Within TASK, V_O with added H near the a-La2O3/a-SiO2 interface (6.1 Å into the a-La2O3 from interface 1) (remark: one site in one model; a metastable level in HSE06; the passivant doesn't stay bonded at the defect; its depth differs with its charge; the same calculation in HSE06 missed its lab check) is found to have a (+3/+2) charge transition level above the a-La2O3 VBM of 3.15 eV.
Within TASK, interstitial-type H defect near the boundary of non-crystalline La2O3 on non-crystalline HfO2 (6.3 Å from interface 2 in a-La2O3, bonded to 1 O for q = +1 and to 4 La for q = -1) (remark: one site in one model; a metastable level in HSE06; the H stays a proton, with its electrons on the stack's own atoms; the same calculation in HSE06 missed its lab check) is found to have a (+1/0) charge transition level above the a-La2O3 VBM of 3.92 eV.